Calculated properties

AlZn (P4/nmm, No. 129) by r²SCAN → formation energy per atom 0.03 eV per atom
In2IrMg4Ni (P-6m2, No. 187), Cd_Mg (next to 3 In, 3 Ir, 4 Mg and 1 Ni), substitution level 1/16 by LDA (remark: doubtful: it includes the strain energy of another functional's geometry) → substitution energy 0.24 eV